DFT-LDA predicts that GaAlNSb (R3m, no. 160) has a formation enthalpy of -0.24 eV/atom.
GGA-PBEsol gives BaZrO2Cl2 (P4mm, no. 99) (external pressure of 4 GPa) (remark: doubtful) a hole conductivity effective mass (directional harmonic mean) of 1.483 m0.
r²SCAN predicts that KAgO (I4/mmm, no. 139) has an electron effective mass m* of 0.62 m0.
GGA-PBE predicts that InCrO3 (R3c, no. 161) ((10-10) plane strained biaxially by -1%) has a net spin moment of 0.60 μB/atom.
DFT-LDA predicts that PbSi3C3Sn (P3m1, no. 156) ([1-100], [0001] shear strain component = +4.5%) has an electronic DOS in a window of about ±0.2 eV centered on the Fermi energy of 0.210 states/eV per atom.
GGA-PBE predicts that Ba2NbSnO6 (P4/mmm, no. 123) ((110) plane strained biaxially by +1.6%) has a volume per atom of 15.2 A^3/atom.
GFN1-xTB (tight binding) predicts that In2GaN3 (I-4m2, no. 119) has a volume per atom of 15.6 A^3/atom.
GGA-PBEsol predicts that ordered ZnGe0.5Si0.5N2 (P2_1, no. 4) ((001) plane strained biaxially by +1.5%) has a cell parameter a of 5.425 Å, a b-axis length of 5.179 Å, a unit cell dimension c of 6.266 Å, a crystallographic density D_x of 5.424 g/cc, a ⟨d_NN⟩ of 1.850 Å and a shortest bond length from Ge to its first coordination sphere of 1.851 Å.
In experiments on AlN (P63mc), the bulk modulus is 210 GPa (wurtzite, 300 K, adiabatic, derived from single-crystal stiffnesses). GGA-PBE gives wurtzite AlN (P6_3mc, no. 186) a bulk modulus of 193 GPa.
PET-OMat-S (machine-learned potential) gives Ga2AlBAs4 (R3m, no. 160) a volume per atom of 21.2 A^3/atom.
LAK gives TiHfCN (Pm) (+0.8% uniaxial strain along [001]) an electronic DOS in a window of about ±0.4 eV centered on the Fermi energy of 0.284 states/eV per atom.
GGA-PBEsol predicts that SiGeN2O (P2_1, no. 4) (remark: without LO-TO splitting) has a maximum zone-center phonon frequency (no LO-TO splitting) of 986 1/cm.
r²SCAN predicts that ScAl3O6 (Cm, no. 8) has a volume per atom of 9.6 A^3/atom.
GGA-PBE gives CrTiCN (Pmmm, no. 47) ((001) biaxial strain, ε_∥ = +2.4%, ε_⊥ = 0) a ⟨d_NN⟩ of 2.088 Å, a shortest bond length from C to its first coordination sphere of 2.088 Å and a longest C bond length in the first coordination shell of 2.175 Å.
GGA-PBEsol gives Li2MnO3 (C2/m) (remark: not the ground state) a net spin moment of 0.50 μB/atom.
rev-vdW-DF2 gives SnMoSe4 (P-6m2, no. 187) ((0001) plane strained biaxially by +1.5%) a cell parameter a of 3.573 Å, a unit cell dimension c of 12.64 Å, a crystallographic density D_x of 6.301 g/cc, a ⟨d_NN⟩ of 2.665 Å, a shortest bond length from Mo to its first coordination sphere of 2.604 Å and a longest Mo bond length in the first coordination shell of 2.604 Å.